Computed values

1. Nb1 O6 Sn1 Sr2 (P4/mmm, No. 123): optB88-vdW density of states within about 0.2 eV of the Fermi energy 0.249 states/eV per atom
2. Ca1 Hf2 O6 Sr1 (Amm2, No. 38): PBE volume per atom 14.3 Å³ per atom
3. Mo1 S1 Se1 (P6_3mc, No. 186): MACE-MPA-0+D3(BJ) (machine-learned potential) VRH shear modulus G 39.97 GPa, isotropic Young's modulus in the Voigt–Reuss–Hill (VRH) scheme 101.0 GPa, elastic stiffness coefficient c11 240.8 GPa, elastic stiffness coefficient c12 52.49 GPa, elastic stiffness coefficient c13 18.22 GPa, elastic stiffness coefficient c33 80.91 GPa
4. Ag1 Cu2 Pt1 (Pmm2, No. 25): PBEsol volume per atom 13.9 Å³ per atom